Relaxed structures from a DFT study of Ge on Si's site near the interface of pseudomorphic Si0.75Ge0.25 on Si(001)

They can include metastable forms and reference structures, such as a clean host or a free molecule. Learned potentials proposed many of the starting structures, and made any amorphous part.

A periodic cell (Ge31Si209), relaxed in r2SCAN:
240
Lattice="12.174 0 0 0 12.174 0 0 0 32.9198" pbc="T T T"
Si 7.915 0.599 0.693
Si 11.564 1.854 0.697
Si 3.039 3.033 0.715
Si 6.681 4.288 0.695
Ge 10.345 5.476 0.719
Si 1.83 6.685 0.712
Si 5.471 7.926 0.71
Ge 9.122 9.136 0.718
Ge 0.629 10.31 0.695
Si 4.269 11.566 0.719
Ge 0.014 0.026 2.091
Si 3.66 1.216 2.085
Ge 7.311 2.444 2.087
Si 10.97 3.634 2.109
Si 2.408 4.851 2.065
Si 6.107 6.109 2.06
Si 9.752 7.31 2.123
Si 1.231 8.481 2.111
Si 4.858 9.739 2.091
Si 8.474 10.979 2.092
Ge 4.25 5.497 3.442
Si 7.912 6.711 3.441
Si 1.864 0.611 3.471
Si 5.47 1.798 3.465
Si 9.163 3.031 3.48
Si 0.604 4.276 3.463
Si 11.582 7.896 3.479
Si 3.041 9.136 3.469
Si 6.672 10.354 3.465
Ge 10.308 11.569 3.5
Si 6.089 0.004 4.843
Si 3.613 7.32 4.844
Si 7.297 8.518 4.795
Si 10.975 9.711 4.832
Si 2.467 10.975 4.828
Si 9.722 1.245 4.896
Ge 1.211 2.436 4.872
Ge 4.87 3.627 4.879
Ge 8.533 4.879 4.856
Si 0.006 6.079 4.859
Si 7.889 0.641 6.226
Si 1.824 6.684 6.227
Ge 5.481 7.885 6.208
Ge 9.136 9.082 6.205
Ge 0.621 10.368 6.226
Si 4.262 11.615 6.204
Si 11.536 1.827 6.272
Si 3.032 3.05 6.285
Si 6.708 4.254 6.264
Si 10.383 5.466 6.253
Si 0.001 0.028 7.644
Si 3.658 1.225 7.621
Si 7.305 2.44 7.622
Si 10.959 3.652 7.64
Si 2.43 4.878 7.625
Si 6.082 6.054 7.627
Si 9.724 7.25 7.62
Si 1.21 8.5 7.585
Ge 4.883 9.786 7.601
Ge 8.54 10.977 7.616
Si 1.835 0.63 8.991
Si 5.478 1.855 8.982
Si 9.127 3.032 8.998
Si 0.615 4.267 9.002
Si 4.263 5.446 8.989
Si 7.906 6.65 8.976
Ge 11.557 7.916 9.003
Ge 3.008 9.144 9.001
Si 6.712 10.356 9.002
Si 10.377 11.576 9.024
Ge 6.119 0.027 10.376
Si 9.733 1.213 10.368
Si 1.254 2.454 10.36
Si 4.868 3.646 10.382
Si 8.488 4.845 10.355
Si 0.027 6.077 10.385
Ge 3.661 7.27 10.407
Ge 7.316 8.505 10.376
Si 10.954 9.762 10.41
Si 2.38 10.986 10.374
Ge 11.592 1.798 11.744
Ge 10.322 5.509 11.735
Si 7.952 0.629 11.786
Si 3.046 3.055 11.758
Si 6.689 4.257 11.752
Si 1.811 6.674 11.791
Si 5.5 7.875 11.792
Si 9.139 9.16 11.777
Si 0.609 10.343 11.768
Ge 4.223 11.579 11.761
Si 3.613 1.241 13.145
Si 7.323 2.454 13.125
Si 2.449 4.865 13.148
Si 9.7 7.337 13.139
Si 1.24 8.525 13.123
Ge 10.958 3.659 13.174
Si 6.097 6.064 13.155
Ge 4.881 9.713 13.18
Si 8.53 10.971 13.15
Si 0.012 12.136 13.161
Si 1.829 0.575 14.515
Ge 5.477 1.831 14.522
Si 9.095 3.073 14.534
Si 0.648 4.258 14.52
Si 4.265 5.479 14.523
Si 7.907 6.703 14.524
Ge 11.556 7.946 14.508
Si 3.021 9.107 14.548
Si 6.732 10.359 14.547
Si 10.354 11.556 14.514
Ge 9.719 1.221 15.905
Ge 1.231 2.418 15.913
Si 4.874 3.682 15.916
Si 8.515 4.889 15.903
Ge 0.02 6.073 15.925
Si 3.66 7.295 15.903
Si 7.314 8.524 15.899
Si 10.947 9.771 15.92
Si 2.433 10.943 15.898
Si 6.085 12.154 15.918
Si 7.88 0.597 17.297
Si 11.558 1.827 17.306
Si 3.078 3.055 17.292
Si 6.7 4.274 17.272
Si 10.328 5.467 17.289
Si 1.864 6.702 17.302
Si 5.485 7.919 17.261
Si 9.131 9.131 17.274
Si 0.608 10.358 17.271
Si 4.253 11.556 17.267
Si 0 -0.001 18.648
Si 3.664 1.215 18.636
Si 7.299 2.442 18.639
Si 6.092 6.096 18.634
Si 9.741 7.307 18.64
Si 1.224 8.532 18.638
Si 4.868 9.736 18.634
Si 8.513 10.95 18.644
Si 10.948 3.652 18.653
Si 2.446 4.869 18.655
Si 1.833 0.616 19.997
Si 5.481 1.826 20.006
Si 9.123 3.041 20.008
Si 0.608 4.261 20.001
Si 4.274 5.481 20.005
Si 7.914 6.702 20.002
Si 11.571 7.915 19.997
Si 3.046 9.135 20.003
Si 6.69 10.343 20.005
Si 10.341 11.564 20
Si 6.09 -0.001 21.366
Si 9.737 1.215 21.366
Si 1.219 2.437 21.363
Si 4.873 3.652 21.367
Si 8.52 4.873 21.364
Si 0 6.086 21.359
Si 3.658 7.305 21.361
Si 7.303 8.522 21.369
Si 10.952 9.74 21.358
Si 2.441 10.967 21.359
Si 7.914 0.606 22.729
Si 11.563 1.832 22.724
Si 3.045 3.041 22.725
Si 6.697 4.261 22.729
Si 10.348 5.482 22.724
Si 1.836 6.673 22.707
Si 5.478 7.912 22.73
Si 9.131 9.132 22.728
Si 0.601 10.377 22.704
Si 4.264 11.567 22.728
Si -0.001 0.01 24.086
Si 3.655 1.218 24.087
Si 7.306 2.433 24.088
Si 10.955 3.657 24.086
Si 2.435 4.864 24.087
Si 6.083 6.085 24.09
Si 9.731 7.302 24.089
Ge 1.217 8.525 24.088
Si 4.88 9.743 24.089
Si 8.527 10.958 24.091
Si 1.827 0.613 25.448
Si 5.479 1.827 25.448
Si 9.131 3.042 25.449
Si 0.607 4.263 25.448
Si 4.258 5.478 25.449
Si 7.909 6.692 25.45
Si 11.538 7.906 25.469
Si 3.071 9.143 25.468
Si 6.702 10.349 25.451
Si 10.352 11.568 25.451
Si 6.087 0.001 26.811
Si 9.741 1.219 26.815
Si 1.218 2.439 26.811
Si 4.869 3.652 26.809
Si 8.519 4.866 26.812
Si 12.169 6.083 26.818
Si 3.657 7.304 26.813
Si 7.307 8.521 26.811
Si 10.953 9.743 26.818
Si 2.439 10.966 26.815
Si 7.911 0.61 28.172
Si 11.568 1.83 28.175
Si 3.046 3.046 28.171
Si 6.692 4.258 28.173
Si 10.343 5.471 28.176
Si 1.827 6.7 28.17
Si 5.482 7.909 28.171
Si 9.127 9.134 28.178
Si 0.612 10.349 28.171
Si 4.262 11.572 28.178
Si 0.006 0.002 29.531
Si 3.654 1.224 29.539
Si 7.299 2.432 29.537
Si 10.956 3.651 29.544
Si 2.437 4.874 29.53
Si 6.082 6.083 29.534
Si 9.734 7.301 29.53
Si 1.222 8.525 29.533
Si 4.873 9.736 29.526
Si 8.519 10.961 29.538
Si 1.828 0.61 30.897
Si 5.476 1.829 30.907
Si 9.124 3.039 30.898
Si 0.617 4.265 30.895
Si 4.257 5.481 30.901
Si 7.905 6.696 30.89
Si 11.564 7.909 30.882
Si 3.054 9.127 30.892
Si 6.69 10.351 30.894
Si 10.352 11.574 30.889
Si 8.497 4.866 32.244
Si 0.02 6.098 32.25
Si 7.277 8.516 32.247
Si 10.954 9.736 32.225
Si 2.473 10.961 32.245
Si 9.743 1.218 32.264
Si 1.22 2.438 32.259
Si 4.858 3.655 32.269
Si 3.651 7.305 32.27
Si 6.086 12.172 32.264

A periodic cell (Ge31Si209, charge +1, net moment 1 μB), relaxed in r2SCAN:
240
Lattice="12.174 0 0 0 12.174 0 0 0 32.9198" pbc="T T T"
Si 7.917 0.601 0.691
Si 11.567 1.856 0.695
Si 3.042 3.035 0.714
Si 6.684 4.289 0.694
Ge 10.348 5.477 0.717
Si 1.833 6.687 0.71
Si 5.472 7.928 0.709
Ge 9.124 9.137 0.716
Ge 0.631 10.312 0.693
Si 4.271 11.568 0.718
Ge 0.014 0.03 2.09
Si 3.66 1.22 2.084
Ge 7.311 2.447 2.087
Si 10.97 3.637 2.109
Si 2.409 4.855 2.065
Si 6.107 6.113 2.06
Si 9.752 7.313 2.121
Si 1.231 8.484 2.109
Si 4.858 9.742 2.09
Si 8.474 10.982 2.091
Ge 4.253 5.498 3.442
Si 7.916 6.712 3.44
Si 1.866 0.611 3.47
Si 5.473 1.8 3.463
Si 9.166 3.031 3.478
Si 0.608 4.277 3.462
Si 11.585 7.896 3.477
Si 3.043 9.137 3.467
Si 6.674 10.355 3.463
Ge 10.31 11.569 3.497
Si 6.089 0.006 4.842
Si 3.613 7.323 4.844
Si 7.297 8.521 4.795
Si 10.975 9.713 4.831
Si 2.467 10.976 4.827
Si 9.722 1.247 4.895
Ge 1.211 2.438 4.871
Ge 4.871 3.63 4.879
Ge 8.534 4.882 4.856
Si 0.007 6.082 4.859
Si 7.891 0.641 6.224
Si 1.827 6.684 6.227
Ge 5.484 7.884 6.206
Ge 9.14 9.082 6.204
Ge 0.623 10.368 6.224
Si 4.264 11.615 6.202
Si 11.538 1.827 6.271
Si 3.034 3.05 6.284
Si 6.711 4.254 6.264
Si 10.386 5.466 6.252
Si 0 0.03 7.643
Si 3.657 1.227 7.622
Si 7.305 2.442 7.623
Si 10.959 3.654 7.64
Si 2.43 4.88 7.626
Si 6.081 6.056 7.627
Si 9.723 7.252 7.62
Si 1.21 8.502 7.586
Ge 4.882 9.787 7.601
Ge 8.539 10.979 7.616
Si 1.837 0.628 8.99
Si 5.48 1.854 8.981
Si 9.13 3.031 8.998
Si 0.616 4.266 9.001
Si 4.265 5.444 8.989
Si 7.909 6.649 8.976
Ge 11.559 7.915 9.003
Ge 3.011 9.143 9.001
Si 6.714 10.353 9.001
Si 10.38 11.575 9.024
Ge 6.116 0.027 10.377
Si 9.732 1.214 10.369
Si 1.253 2.453 10.36
Si 4.868 3.646 10.383
Si 8.488 4.846 10.357
Si 0.026 6.077 10.386
Ge 3.659 7.27 10.409
Ge 7.315 8.505 10.377
Si 10.953 9.762 10.411
Si 2.379 10.988 10.376
Ge 11.593 1.796 11.745
Ge 10.324 5.507 11.736
Si 7.953 0.626 11.786
Si 3.047 3.053 11.758
Si 6.69 4.256 11.752
Si 1.812 6.672 11.791
Si 5.501 7.873 11.792
Si 9.14 9.158 11.778
Si 0.61 10.341 11.768
Ge 4.225 11.577 11.762
Si 3.611 1.241 13.147
Si 7.32 2.453 13.125
Si 2.447 4.864 13.149
Si 9.698 7.337 13.141
Si 1.239 8.525 13.125
Ge 10.955 3.659 13.175
Si 6.096 6.063 13.157
Ge 4.879 9.712 13.181
Si 8.528 10.97 13.152
Si 0.009 12.135 13.162
Si 1.83 0.572 14.516
Ge 5.478 1.828 14.523
Si 9.095 3.069 14.534
Si 0.649 4.255 14.52
Si 4.266 5.477 14.524
Si 7.908 6.7 14.525
Ge 11.556 7.943 14.509
Si 3.022 9.104 14.55
Si 6.732 10.355 14.548
Si 10.354 11.553 14.516
Ge 9.716 1.219 15.906
Ge 1.228 2.417 15.915
Si 4.872 3.681 15.917
Si 8.513 4.887 15.904
Ge 0.017 6.071 15.926
Si 3.658 7.294 15.904
Si 7.312 8.523 15.902
Si 10.944 9.77 15.922
Si 2.431 10.942 15.899
Si 6.082 12.152 15.918
Si 7.879 0.594 17.298
Si 11.557 1.824 17.307
Si 3.078 3.052 17.293
Si 6.7 4.271 17.273
Si 10.327 5.464 17.29
Si 1.864 6.699 17.302
Si 5.485 7.916 17.262
Si 9.13 9.128 17.275
Si 0.608 10.355 17.272
Si 4.253 11.553 17.268
Si 3.662 1.214 18.637
Si 7.296 2.44 18.64
Si 6.089 6.095 18.635
Si 9.739 7.305 18.64
Si 1.221 8.53 18.638
Si 4.866 9.735 18.636
Si 8.51 10.948 18.646
Si 12.171 12.171 18.649
Si 10.945 3.65 18.654
Si 2.443 4.867 18.656
Si 1.832 0.614 19.997
Si 5.48 1.824 20.007
Si 9.123 3.039 20.009
Si 0.608 4.259 20.002
Si 4.274 5.478 20.006
Si 7.914 6.699 20.003
Si 11.57 7.912 19.998
Si 3.045 9.133 20.003
Si 6.69 10.341 20.006
Si 10.341 11.562 20.001
Si 9.735 1.214 21.366
Si 1.216 2.436 21.364
Si 4.871 3.651 21.368
Si 8.517 4.872 21.365
Si 12.172 6.085 21.36
Si 3.656 7.304 21.361
Si 7.301 8.52 21.37
Si 10.95 9.739 21.359
Si 2.439 10.965 21.359
Si 6.088 12.172 21.366
Si 7.914 0.605 22.73
Si 11.563 1.831 22.724
Si 3.045 3.04 22.726
Si 6.697 4.259 22.73
Si 10.347 5.481 22.724
Si 1.836 6.671 22.708
Si 5.478 7.911 22.73
Si 9.131 9.13 22.728
Si 0.601 10.376 22.704
Si 4.264 11.565 22.728
Si 12.171 0.01 24.086
Si 3.653 1.217 24.087
Si 7.305 2.433 24.089
Si 10.953 3.657 24.086
Si 2.434 4.863 24.087
Si 6.082 6.085 24.09
Si 9.729 7.302 24.089
Ge 1.216 8.525 24.088
Si 4.878 9.743 24.089
Si 8.526 10.958 24.091
Si 1.828 0.612 25.448
Si 5.48 1.826 25.448
Si 9.132 3.042 25.45
Si 0.607 4.263 25.448
Si 4.259 5.478 25.449
Si 7.909 6.692 25.451
Si 11.539 7.905 25.469
Si 3.071 9.143 25.468
Si 6.703 10.349 25.451
Si 10.352 11.567 25.451
Si 6.086 0.002 26.811
Si 9.74 1.22 26.814
Si 1.217 2.439 26.81
Si 4.868 3.653 26.809
Si 8.518 4.867 26.812
Si 12.169 6.085 26.818
Si 3.656 7.305 26.813
Si 7.306 8.522 26.811
Si 10.952 9.744 26.818
Si 2.438 10.967 26.815
Si 7.912 0.611 28.172
Si 11.569 1.831 28.174
Si 3.046 3.047 28.171
Si 6.694 4.259 28.173
Si 10.345 5.472 28.176
Si 1.828 6.701 28.17
Si 5.484 7.91 28.171
Si 9.128 9.135 28.177
Si 0.613 10.35 28.17
Si 4.263 11.572 28.177
Si 0.005 0.004 29.531
Si 3.653 1.227 29.538
Si 7.299 2.434 29.536
Si 10.955 3.653 29.543
Si 2.437 4.876 29.529
Si 6.082 6.085 29.533
Si 9.734 7.304 29.529
Si 1.221 8.528 29.532
Si 4.872 9.739 29.526
Si 8.518 10.963 29.537
Si 1.83 0.612 30.897
Si 5.477 1.831 30.906
Si 9.126 3.04 30.897
Si 0.618 4.266 30.894
Si 4.259 5.482 30.9
Si 7.907 6.698 30.889
Si 11.566 7.91 30.881
Si 3.056 9.128 30.892
Si 6.692 10.353 30.893
Si 10.353 11.575 30.888
Si 8.497 4.869 32.243
Si 0.02 6.1 32.248
Si 7.276 8.519 32.246
Si 10.953 9.739 32.224
Si 2.473 10.964 32.243
Si 6.086 0.001 32.263
Si 9.743 1.22 32.264
Si 1.221 2.442 32.258
Si 4.858 3.658 32.267
Si 3.651 7.308 32.268

A periodic cell (Ge31Si209, charge +2), relaxed in r2SCAN:
240
Lattice="12.174 0 0 0 12.174 0 0 0 32.9198" pbc="T T T"
Si 7.916 0.603 0.69
Si 11.566 1.858 0.694
Si 3.041 3.037 0.713
Si 6.683 4.291 0.693
Ge 10.347 5.478 0.716
Si 1.832 6.688 0.709
Si 5.471 7.929 0.708
Ge 9.123 9.138 0.715
Ge 0.631 10.313 0.692
Si 4.27 11.57 0.717
Ge 0.01 0.033 2.089
Si 3.657 1.223 2.083
Ge 7.308 2.451 2.086
Si 10.967 3.641 2.108
Si 2.406 4.859 2.064
Si 6.104 6.117 2.059
Si 9.749 7.316 2.121
Si 1.228 8.488 2.108
Si 4.855 9.745 2.088
Si 8.47 10.985 2.089
Ge 4.253 5.499 3.442
Si 7.915 6.713 3.44
Si 1.866 0.612 3.468
Si 5.473 1.801 3.462
Si 9.166 3.032 3.477
Si 0.608 4.278 3.462
Si 11.584 7.897 3.476
Si 3.042 9.138 3.466
Si 6.672 10.356 3.461
Ge 10.31 11.57 3.495
Si 6.087 0.009 4.842
Si 3.61 7.326 4.844
Si 7.294 8.525 4.795
Si 10.971 9.716 4.83
Si 2.463 10.978 4.826
Si 9.719 1.249 4.894
Ge 1.208 2.44 4.87
Ge 4.868 3.633 4.879
Ge 8.531 4.885 4.856
Si 0.004 6.084 4.859
Si 7.891 0.641 6.223
Si 1.828 6.685 6.228
Ge 5.484 7.884 6.205
Ge 9.14 9.082 6.204
Ge 0.623 10.367 6.223
Si 4.263 11.615 6.202
Si 11.538 1.826 6.269
Si 3.034 3.049 6.283
Si 6.712 4.253 6.263
Si 10.387 5.466 6.252
Si 12.172 0.031 7.643
Si 3.656 1.228 7.622
Si 7.304 2.444 7.624
Si 10.958 3.655 7.64
Si 2.428 4.881 7.626
Si 6.079 6.058 7.628
Si 9.721 7.254 7.62
Si 1.208 8.505 7.586
Ge 4.879 9.789 7.601
Ge 8.538 10.982 7.617
Si 1.837 0.626 8.989
Si 5.481 1.852 8.98
Si 9.131 3.03 8.998
Si 0.617 4.263 9.001
Si 4.266 5.442 8.989
Si 7.91 6.647 8.976
Ge 11.56 7.913 9.003
Ge 3.013 9.142 9.002
Si 6.716 10.351 9
Si 10.382 11.573 9.024
Ge 6.115 0.027 10.376
Si 9.731 1.214 10.37
Si 1.252 2.453 10.361
Si 4.867 3.646 10.384
Si 8.488 4.846 10.358
Si 0.026 6.077 10.386
Ge 3.659 7.27 10.41
Ge 7.314 8.505 10.378
Si 10.952 9.762 10.412
Si 2.378 10.988 10.377
Ge 11.596 1.792 11.745
Ge 10.326 5.504 11.736
Si 7.955 0.622 11.785
Si 3.049 3.05 11.757
Si 6.692 4.253 11.752
Si 1.814 6.67 11.792
Si 5.504 7.87 11.793
Si 9.143 9.155 11.779
Si 0.612 10.338 11.768
Ge 4.228 11.573 11.762
Si 3.612 1.24 13.148
Si 7.32 2.451 13.125
Si 2.448 4.863 13.15
Si 9.699 7.336 13.143
Si 1.239 8.524 13.127
Ge 10.955 3.658 13.177
Si 6.096 6.062 13.158
Ge 4.879 9.711 13.182
Si 8.528 10.969 13.153
Si 0.009 12.135 13.163
Si 1.833 0.568 14.516
Ge 5.481 1.824 14.523
Si 9.098 3.065 14.534
Si 0.652 4.251 14.52
Si 4.269 5.473 14.524
Si 7.91 6.697 14.527
Ge 11.56 7.939 14.51
Si 6.735 10.352 14.549
Si 10.358 11.549 14.517
Si 3.025 9.101 14.551
Ge 9.717 1.217 15.908
Ge 1.229 2.415 15.916
Si 4.872 3.679 15.917
Si 8.514 4.885 15.905
Ge 0.018 6.069 15.927
Si 3.66 7.292 15.905
Si 7.314 8.521 15.903
Si 10.945 9.768 15.923
Si 2.433 10.94 15.901
Si 6.082 12.15 15.919
Si 7.883 0.591 17.299
Si 11.561 1.821 17.308
Si 3.082 3.048 17.294
Si 6.703 4.268 17.273
Si 10.33 5.461 17.291
Si 1.868 6.695 17.302
Si 5.488 7.914 17.264
Si 9.133 9.126 17.277
Si 0.611 10.352 17.273
Si 4.256 11.55 17.27
Si 3.663 1.212 18.638
Si 7.297 2.439 18.641
Si 6.09 6.093 18.636
Si 9.74 7.304 18.641
Si 1.222 8.528 18.639
Si 4.868 9.733 18.637
Si 8.512 10.947 18.647
Si 10.946 3.649 18.655
Si 2.444 4.866 18.656
Si 12.173 12.169 18.65
Si 1.835 0.612 19.998
Si 5.484 1.822 20.008
Si 9.125 3.037 20.01
Si 0.611 4.257 20.003
Si 4.277 5.476 20.006
Si 7.917 6.697 20.003
Si 11.573 7.91 19.998
Si 3.048 9.13 20.004
Si 6.693 10.339 20.007
Si 10.344 11.559 20.002
Si 9.735 1.213 21.367
Si 1.217 2.434 21.365
Si 4.872 3.651 21.369
Si 8.518 4.871 21.365
Si 12.172 6.084 21.36
Si 3.657 7.303 21.361
Si 7.301 8.519 21.37
Si 10.951 9.738 21.359
Si 2.439 10.964 21.36
Si 6.089 12.171 21.367
Si 7.917 0.604 22.73
Si 11.565 1.83 22.725
Si 3.047 3.039 22.726
Si 6.7 4.258 22.73
Si 10.349 5.479 22.725
Si 1.838 6.67 22.708
Si 5.48 7.91 22.731
Si 9.133 9.129 22.728
Si 0.603 10.374 22.705
Si 4.266 11.564 22.728
Si 12.171 0.01 24.087
Si 3.653 1.217 24.087
Si 7.305 2.434 24.089
Si 10.953 3.657 24.087
Si 2.433 4.864 24.087
Si 6.081 6.085 24.09
Si 9.729 7.303 24.089
Ge 1.215 8.525 24.088
Si 4.877 9.743 24.089
Si 8.525 10.958 24.091
Si 1.829 0.612 25.448
Si 5.481 1.827 25.448
Si 9.133 3.043 25.45
Si 0.608 4.263 25.448
Si 4.26 5.478 25.449
Si 7.91 6.692 25.45
Si 11.54 7.906 25.469
Si 3.072 9.143 25.468
Si 6.704 10.35 25.451
Si 10.353 11.567 25.451
Si 6.084 0.003 26.81
Si 9.738 1.221 26.813
Si 1.216 2.441 26.81
Si 4.867 3.654 26.808
Si 8.517 4.869 26.812
Si 12.167 6.086 26.818
Si 3.654 7.307 26.812
Si 7.304 8.523 26.81
Si 10.95 9.745 26.818
Si 2.436 10.968 26.814
Si 7.912 0.612 28.171
Si 11.569 1.832 28.174
Si 3.046 3.048 28.17
Si 6.694 4.26 28.172
Si 10.345 5.473 28.176
Si 1.828 6.702 28.169
Si 5.484 7.911 28.171
Si 9.128 9.136 28.177
Si 0.613 10.351 28.17
Si 4.263 11.573 28.176
Si 0.003 0.007 29.53
Si 3.651 1.229 29.537
Si 7.297 2.437 29.535
Si 10.953 3.655 29.542
Si 2.435 4.879 29.529
Si 6.079 6.088 29.532
Si 9.732 7.306 29.529
Si 1.219 8.53 29.532
Si 4.87 9.741 29.526
Si 8.515 10.966 29.536
Si 1.83 0.614 30.896
Si 5.476 1.833 30.905
Si 9.126 3.042 30.896
Si 0.618 4.268 30.892
Si 4.258 5.484 30.899
Si 7.906 6.7 30.888
Si 11.566 7.912 30.881
Si 3.055 9.129 30.891
Si 6.691 10.355 30.892
Si 10.352 11.577 30.887
Si 8.494 4.872 32.242
Si 0.017 6.103 32.247
Si 7.272 8.522 32.245
Si 10.95 9.743 32.224
Si 2.47 10.967 32.243
Si 6.082 0.005 32.262
Si 9.74 1.224 32.263
Si 1.219 2.445 32.258
Si 4.855 3.662 32.267
Si 3.648 7.31 32.267
